Computed values

| Compound | Symmetry | Case | Functional | Remark | Result |
|---|---|---|---|---|---|
| vanadyl arsenate (VAsO5) | P1 | - | r²SCAN | - | formation energy per atom -1.67 eV per atom |
| Na2HfS3 | Fddd | - | r2SCANh | - | V/N 20.5 Å³ per atom |
| Sc2WO5 | P2_1/c | - | PET-MAD, harmonic, on a structure that the potential relaxed and DFT didn't | - | MLIP-predicted lowest ω_opt(Γ) (< 0 if imaginary) 49 cm-1; MLIP highest zone-center phonon frequency without the non-analytical correction 704 cm-1; lowest cell-doubling zone-boundary phonon frequency (MLIP, imaginary modes shown as negative) 22 cm-1; most negative phonon frequency (MLIP, 0 if no imaginary modes) 0 cm-1; highest phonon frequency from a machine-learned interatomic potential 724 cm-1; ⟨ωph⟩ (ML potential) 369 cm-1 |
| Mn4Fe4C | I4/mmm | - | r²SCAN | - | B0 167 GPa |
| Y2In3N5 | R3m | - | r²SCAN | - | formation energy per atom -0.76 eV per atom |
| RbFeSiO4 | P31c | - | r2SCAN+U | - | B0 55 GPa |
| Mg5Ni2O8 | Immm | start: r²SCAN | spin-polarised G0W0@r2SCAN (with r2SCAN+U's spin-orbit coupling added) | - | r2SCAN+G0W0 band gap with SOC 2.46 eV; CBM exchange splitting Δex (G₀W₀/r²SCAN + SOC) 0.00 eV; position of the lowest empty d state relative to the CBM from r²SCAN-based G₀W₀ with spin-orbit coupling 0.00 eV |
| Ti3NbCo8Al4 | Pm-3m | - | GGA-PBEsol | - | formation energy per atom -0.58 eV per atom |
| TaSiN3 | Cc | - | r²SCAN | - | theoretical density 7.09 g/cm3; energy above the convex hull of competing phases 46 meV per atom; cohesive energy (E_coh) 6.63 eV per atom |
| Li2Ni2Mo3O12 | C2/c | - | r2SCAN+U | - | energy gain of the most stable altermagnetic configuration over the lowest non-altermagnetic one -0.7 meV per magnetic atom |
| Zr2O4(CO2) | P-1 | - | r2SCAN+rVV10 | - | V/N 12.2 Å³ per atom |
| CaCo2N2 | P-3m1 | - | r²SCAN | - | formation energy per atom -0.29 eV per atom |
| CsInO2 | R-3m | - | r²SCAN | - | V/N 17.0 Å³ per atom |
| CuSi2 | Cmcm | - | r²SCAN | - | formation energy per atom 0.01 eV per atom |
| Ag2PtMoTe6 | P3m1 | - | r2SCAN+rVV10 | - | formation energy per atom -0.10 eV per atom |
| Y4B | Pmmn | - | r²SCAN | the magnetic order is undecided | net magnetization 0.39 μB per atom |